Calculations on O-doped Σ7 (21-30)[0001] symmetric tilt grain boundary of hcp Ru (one impurity atom per 0.61 nm²) with PBEsol (remark: only its sign in r2SCAN was checked against measurements; the host has moments that may be an artifact) yield a Rice-Wang strengthening energy per solute atom (positive = strengthening, negative = embrittling), solute left at its as-cleaved site of -2.06 eV.
With RPBE, we obtain for Cu at the Σ9 symmetric tilt grain boundary with [1-10] tilt axis and (114) habit plane in fcc Rh (one impurity atom per 1.23 nm²) (remark: only its sign in r2SCAN was checked against measurements; the fracture surfaces are metastable) an effect of solute on work of separation, per solute atom, Rice-Wang (positive = cohesion-enhancing, negative = embrittling), ground-state solute site on either fracture surface of -0.41 eV.